Sn4S7Te (P3m1), +3% biaxial strain in the (0001) plane by vdW-DF-C09 → density of states within about 0.4 eV of the Fermi level 0.134 states/eV per atom
TaSiC2 (P3m1), P3m1 order with 25% unlike pairs by RPBE → density of states within about 0.4 eV of the Fermi level 0.236 states/eV per atom
CoCdO3 (Pm-3m) by PW91 → density of states within about 0.4 eV of the Fermi level 0.675 states/eV per atom, spin polarisation near the Fermi level -74.80 %, largest spin moment on one atom 1.809 μB
Ba2LaCu3O7 (Pmmm), +3% biaxial strain in the (001) plane, other dimensions held by PBEsol (remark: doubtful) → density of states within about 0.4 eV of the Fermi level 0.459 states/eV per atom
Ti2HfN3 (C2/m), -1.5% biaxial strain in the (001) plane by PBE → density of states within about 0.4 eV of the Fermi level 0.386 states/eV per atom, energy relative to the unstrained cell 7.915 meV/atom, mean in-plane stress, positive in tension -8.334 GPa
AuLiSb (P4222) by LDA (VWN) → density of states within about 0.4 eV of the Fermi level 0.407 states/eV per atom
Mo3VS8 (P-6m2) by LDA (VWN) → density of states within about 0.4 eV of the Fermi level 0.210 states/eV per atom, largest spin moment on one atom 0.001 μB
ZrTi7N4 (Amm2), -2% uniaxial strain along [001] by r2SCAN → density of states within about 0.4 eV of the Fermi level 0.470 states/eV per atom, energy relative to the unstrained cell 6.089 meV/atom, uniaxial stress, positive in tension -7.835 GPa
AlW6SiC4 (P-6m2) by r2SCAN → density of states within about 0.4 eV of the Fermi level 0.574 states/eV per atom
NiPt3Si4 (Pmc21), +1.5% biaxial strain in the (001) plane by PBE → density of states within about 0.4 eV of the Fermi level 0.302 states/eV per atom, mean in-plane stress, positive in tension 3.341 GPa
Mo4AlS8 (F-43m), +1.5% biaxial strain in the (001) plane, other dimensions held by PBE (remark: doubtful: the average over energy may be far from the value at the Fermi level itself, and can even change the other way) → density of states within about 0.4 eV of the Fermi level 0.376 states/eV per atom
SnWSe4 (Pmn21) by PBEsol → density of states within about 0.4 eV of the Fermi level 0.402 states/eV per atom